Calculated properties

At the r2SCAN level, the (110) surface of CaGe (Cmcm) (Ca-terminated, with Ge beneath) shows a surface formation energy of 1.1 J/m2.